r2SCAN gives Ni4CdB4 in Immm a formation energy per atom of -0.19 eV per atom.

PBEsol predicts that ZnCaF₄ in I4₁/a has a formation energy per atom of -3.12 eV per atom.

r2SCAN gives TiNi6Si in Fm-3m a formation energy per atom of -0.40 eV per atom.

r2SCAN predicts that Cu₄Th₃Ge₄ in Immm has a formation energy per atom of -0.57 eV per atom.

r2SCAN+rVV10 predicts that B2 MgLi in Pm3̄m has a formation energy per atom of -0.05 eV per atom.

r2SCAN+rVV10 gives Bi₂ZnBa₂ in Ibam a formation energy per atom of -0.94 eV per atom.

r2SCAN predicts that cesium metatitanate in Cmcm has a formation energy per atom of -2.60 eV per atom.

rev-vdW-DF2 gives TiMoS in P4/nmm a formation energy per atom of -0.94 eV per atom.

r2SCAN gives Na3YH2O2 in R-3m a formation energy per atom of -1.67 eV per atom.

r2SCAN gives Hf₂ScS₆ in R3̄m a formation energy per atom of -1.68 eV per atom.

r2SCAN+rVV10 predicts that Ti₄Sb₂H in I4/mmm has a formation energy per atom of -0.61 eV per atom.

r2SCAN predicts that CoWP in Pnma has a formation energy per atom of -0.37 eV per atom.